DFT results

1. aluminium arsenide (space group F-43m), sheared along [110] on (001), cell otherwise free to relax: r²SCAN length of the most stretched Al–As bond at 0% shear strain 2.457 Å, length of the most stretched Al–As bond at 1.4% shear strain 2.465 Å, length of the most stretched Al–As bond at 3.5% shear strain 2.475 Å, length of the most stretched Al–As bond at 7% shear strain 2.495 Å, length of the most stretched Al–As bond at 10.5% shear strain 2.516 Å, length of the most stretched Al–As bond at 14% shear strain 2.540 Å